Simulation summary

Task: estimate the r2SCAN+rVV10 result for a single Ir adatom on Pt(111) (remark: this method missed its lab check on barriers; the program warned about an electronic state).
Answer: surface exchange barrier 1.168 eV